Simulation summary

When orthorhombic Zr₃SnC (space group Cmcm) is calculated with r²SCAN, the E_form is -0.79 eV atom⁻¹. When orthorhombic CsRb₂SrBr₅ (space group Immm) is calculated with r2SCAN+rVV10, the EFG Vzz (Cs) is -2.61 ×10²¹ V/m², the Cs-site field-gradient asymmetry parameter is 0.99, the Cs quadrupolar coupling constant CQ (absolute value) is 0.217 MHz, the Cs NQR frequency ν_NQR (highest line) is 0.042 MHz, the EFG Vzz (Rb) is -2.84 ×10²¹ V/m² and the Rb-site field-gradient asymmetry parameter is 0.28. We ran r²SCAN on orthorhombic Sr₂NiZn₃ (space group Pmm2) and found that its dNN(Ni–Zn) is 2.40 angstrom, its nearest-neighbour Zn–Zn distance is 2.55 angstrom, its dNN(Sr–Zn) is 3.21 angstrom and its dNN(Sr–Ni) is 3.23 angstrom. When CsRb4CuSb2 (space group R-3m) is calculated with r2SCAN+rVV10, the effective hole mass parallel to the ab plane is 1.4 mₑ and the effective hole mass along the crystallographic c axis is 1.1 mₑ. When rhombohedral K₂PbMnBr₆ (space group R3̄) is calculated with HSE, the calculated bandgap energy is 3.88 eV. When rhombohedral Li₃RhO₃ (space group R3̄) is calculated with r²SCAN, the dNN(Li–O) is 1.87 angstrom and the dNN(Rh–O) is 2.07 angstrom. When rhombohedral Li₆HgSn (space group R3̄m) is calculated with r²SCAN, the plasma energy is 4.87 eV, the rms electron group velocity at EF is 7.06 ×10⁵ m/s, the interconnect figure of merit ρλ is 15.9 ×10⁻¹⁶ Ω m², the lowest plasma frequency ωp is 4.16 eV, the Drude plasma energy (maximum over directions) is 5.19 eV and the resistivity–mean free path product along the best axis is 14.6 ×10⁻¹⁶ Ω m². When monoclinic Fe₈Co₂Ga (space group C2/m) is calculated with r²SCAN, the Fermi-level density of states is 0.45 per eV per atom.